HfGeTe4 (Cmc21); r2SCAN+rVV10; maximum eigenvalue of the hole effective-mass tensor 0.88 m0; splitting between the top two valence bands at the VBM 0.30 eV; closest approach in energy of the next band to the lowest conduction band in the vicinity of the CBM 0.00 eV; minimum energy spacing between the highest and second-highest valence bands near the band edge 0.20 eV; absolute CBM offset between spin channels 0.00 eV; magnitude of the exchange splitting of the valence band edge 0.00 eV
LaPSe (P2₁/m); r²SCAN; electron effective mass for density of states calculations 0.51 m0; lightest principal electron mass 0.32 m0; heaviest principal electron mass 0.66 m0; splitting between the lowest and next conduction bands at the conduction band minimum 0.68 eV; hole density-of-states effective mass 3.11 m0; smallest principal effective mass of holes 1.67 m0
Li₂CuNbSe₄ (P-42m); r²SCAN; mean refractive index change per unit pressure 68.99 10⁻³ per GPa; largest stress-optical coefficient 24.6 per TPa; highest AO figure of merit for longitudinal acoustic waves 100.21 10⁻¹⁵ s³/kg
Rb2Te5 (Cmcm); r2SCAN+rVV10; magnetic moment 0.00 Bohr magnetons per atom